{"compound": "Ba3Cr2O8", "space_group": "C2", "method": "HSE", "calculated smallest direct band-gap energy E_g,dir [eV]": 2.32}
{"compound": "CaHfN₂", "space_group": "R3̄m", "method": "GW (G₀W₀@r2SCAN)", "calculated smallest direct band-gap energy E_g,dir [eV]": 2.45, "quasiparticle renormalization factor Z at the VBM": 0.76, "quasiparticle weight at the conduction band minimum": 0.81, "calculated energy gap including spin-orbit interaction [eV]": 1.58, "calculated E_g^dir (with SOC) [eV]": 2.36}
{"compound": "Li₃Y₃NpTe₈", "space_group": "R3̄m", "method": "r2SCAN+rVV10", "calculated smallest direct band-gap energy E_g,dir [eV]": 0.97, "calculated energy gap including spin-orbit interaction [eV]": 0.72}
{"compound": "Bi2Te3", "space_group": "R3m", "method": "GW (G₀W₀@r2SCAN)", "calculated smallest direct band-gap energy E_g,dir [eV]": 0.79, "quasiparticle renormalization factor Z at the VBM": 0.76, "quasiparticle weight at the conduction band minimum": 0.78, "lab value": "Bi2Te3 (R-3m): smallest direct gap 0.18 eV"}
{"compound": "Ba₂BiInS₅", "space_group": "Cmc2₁", "method": "GW (G₀W₀@r2SCAN)", "calculated smallest direct band-gap energy E_g,dir [eV]": 3.05, "quasiparticle renormalization factor Z at the VBM": 0.77, "quasiparticle weight at the conduction band minimum": 0.80, "calculated energy gap including spin-orbit interaction [eV]": 2.45, "calculated E_g^dir (with SOC) [eV]": 2.89, "lab value": "optical gap 1.55 eV (powder, 298 K, diffuse reflectance)"}
{"compound": "BaAsO₃", "space_group": "P1", "method": "r²SCAN", "calculated smallest direct band-gap energy E_g,dir [eV]": 4.23}
{"compound": "MoP₃O₉", "space_group": "Cc", "method": "r2SCAN+U", "calculated smallest direct band-gap energy E_g,dir [eV]": 4.61}
{"compound": "CsAsSe₂", "space_group": "Pbca", "method": "HSE", "calculated smallest direct band-gap energy E_g,dir [eV]": 2.14, "calculated energy gap including spin-orbit interaction [eV]": 1.98}
{"compound": "RbMn4(PO4)3", "space_group": "Pnnm", "method": "HSE", "calculated smallest direct band-gap energy E_g,dir [eV]": 4.85}
{"compound": "Na2CuPt2O6", "space_group": "C2/m", "method": "r2SCAN+U", "calculated smallest direct band-gap energy E_g,dir [eV]": 1.93, "calculated energy gap including spin-orbit interaction [eV]": 1.87}
{"compound": "C10H8AuCl2N3O3", "space_group": "C2/c", "method": "HSE", "calculated smallest direct band-gap energy E_g,dir [eV]": 2.69, "calculated energy gap including spin-orbit interaction [eV]": 2.75, "calculated E_g^dir (with SOC) [eV]": 2.75}
{"compound": "Hf2MoO6", "space_group": "P-1", "method": "HSE", "calculated smallest direct band-gap energy E_g,dir [eV]": 1.85}
{"compound": "C₁₂H₁₁ClN₄O", "space_group": "P1̄", "method": "HSE", "calculated smallest direct band-gap energy E_g,dir [eV]": 3.93, "calculated energy gap including spin-orbit interaction [eV]": 3.84}
{"compound": "BiB3S6", "space_group": "P1", "method": "HSE", "calculated smallest direct band-gap energy E_g,dir [eV]": 2.02, "calculated energy gap including spin-orbit interaction [eV]": 1.37, "calculated E_g^dir (with SOC) [eV]": 1.66}
{"compound": "Li4SeO5", "space_group": "C2/c", "method": "HSE", "calculated smallest direct band-gap energy E_g,dir [eV]": 4.93, "calculated energy gap including spin-orbit interaction [eV]": 4.81}
{"compound": "Sr₂PaS₄", "space_group": "Pbam", "method": "r2SCAN+rVV10", "calculated smallest direct band-gap energy E_g,dir [eV]": 0.79, "calculated energy gap including spin-orbit interaction [eV]": 0.64}
{"compound": "SrC₂O₄·H₂O", "space_group": "P1̄", "method": "r²SCAN", "calculated smallest direct band-gap energy E_g,dir [eV]": 4.01}
{"compound": "CaMnCl4", "space_group": "P2/m", "method": "r2SCAN+U+rVV10", "calculated smallest direct band-gap energy E_g,dir [eV]": 4.34}
{"compound": "C₁₀H₆O₄", "space_group": "Fdd2", "method": "HSE", "calculated smallest direct band-gap energy E_g,dir [eV]": 3.26, "calculated energy gap including spin-orbit interaction [eV]": 2.89}
{"compound": "Ba₃MgPtO₆", "space_group": "R3̄c", "method": "HSE", "calculated smallest direct band-gap energy E_g,dir [eV]": 4.44, "calculated energy gap including spin-orbit interaction [eV]": 4.30, "calculated E_g^dir (with SOC) [eV]": 4.35}
{"compound": "Rb2BaP4O12", "space_group": "I-4", "method": "HSE", "calculated smallest direct band-gap energy E_g,dir [eV]": 7.41, "calculated energy gap including spin-orbit interaction [eV]": 7.40}
{"compound": "Cs₂TlRhF₆", "space_group": "Fm3̄m", "method": "HSE", "calculated smallest direct band-gap energy E_g,dir [eV]": 4.37, "calculated energy gap including spin-orbit interaction [eV]": 4.08, "calculated E_g^dir (with SOC) [eV]": 4.10}
{"compound": "LaGeS₃", "space_group": "P2₁/c", "method": "HSE", "calculated smallest direct band-gap energy E_g,dir [eV]": 3.13, "calculated energy gap including spin-orbit interaction [eV]": 2.90}
{"compound": "CrI₂Br", "space_group": "C2/m", "method": "r2SCAN+U+rVV10", "calculated smallest direct band-gap energy E_g,dir [eV]": 1.23, "calculated energy gap including spin-orbit interaction [eV]": 0.98}
{"compound": "ordered Ba₀.₇₅Sr₀.₂₅Cl₂", "space_group": "I4/mmm", "method": "HSE", "calculated smallest direct band-gap energy E_g,dir [eV]": 6.61, "calculated energy gap including spin-orbit interaction [eV]": 6.62}
{"compound": "C₉H₁₀O₄", "space_group": "P1̄", "method": "HSE", "calculated smallest direct band-gap energy E_g,dir [eV]": 4.15, "calculated energy gap including spin-orbit interaction [eV]": 4.15}
{"compound": "CsTl₂UCl₆", "space_group": "R3", "method": "HSE", "calculated smallest direct band-gap energy E_g,dir [eV]": 2.88}
{"compound": "C₁₀H₅ClO₃", "space_group": "P1̄", "method": "HSE", "calculated smallest direct band-gap energy E_g,dir [eV]": 3.94, "calculated energy gap including spin-orbit interaction [eV]": 3.85}
{"compound": "NaBaSc(BO₃)₂", "space_group": "R3̄", "method": "r²SCAN", "calculated smallest direct band-gap energy E_g,dir [eV]": 4.63}
{"compound": "Tl₂AsHS₄", "space_group": "P1", "method": "HSE", "calculated smallest direct band-gap energy E_g,dir [eV]": 2.64, "calculated energy gap including spin-orbit interaction [eV]": 2.24, "calculated E_g^dir (with SOC) [eV]": 2.50}
{"compound": "GdYCBr₂", "space_group": "P3m1", "method": "HSE", "calculated smallest direct band-gap energy E_g,dir [eV]": 1.35}
{"compound": "C₁₁H₁₁ClN₂O₂S", "space_group": "P1̄", "method": "r2SCAN+rVV10", "calculated smallest direct band-gap energy E_g,dir [eV]": 3.20}